La4CrWO12 (Amm2) / r2SCAN meta-GGA (remark: doubtful: it includes the strain energy of another functional's geometry) / enthalpy of mixing ΔH_mix from the I-42m end members La2CrO6 and La2WO6: 6.494 meV/atom